Calculated properties

crystal & case & theory & remark & initial-state oxygen 1s core-electron binding energy minus its mean value in the film without defects [eV] \\
\hline
low-density a-InGaZnO$_4$ (ρ = 5.53 g/cm³) & O atom (neighbours Ga at 1.87 Å (which has 4 O), Zn at 1.96 Å (4 O), Zn at 2.02 Å (4 O), Zn at 2.07 Å (4 O)), defect-free, melt-quenched sample 7 & r²SCAN & not checked against measurements; a learned potential made the glass & 0.57 \\